DFT results

formula & case & theory & remark & log₁₀ of the equilibrium fractional surface coverage of the undissociated molecule at 250 °C, reactions excluded \\
\hline
methylated amorphous SiO2 with 2.8 × 10¹⁴ Si-CH3/cm² and 1.4 × 10¹⁴ OH/cm² (SiOCH model) & bis(ethylcyclopentadienyl)ruthenium adsorbed on a full inhibitor layer of HCOOH (bound by HCOOH + OH* → CHO2* + H2O; 1.4 per nm²), less one molecule per cell,, 1.45 nm² supercell, gas pressure 10 Pa & transition-state theory on HSE06-D3(BJ)//r²SCAN+rVV10 & not checked against measurements; one patch of a glass that a learned potential made; the slab may have a lower form; with estimated vibrations & -7.8 \\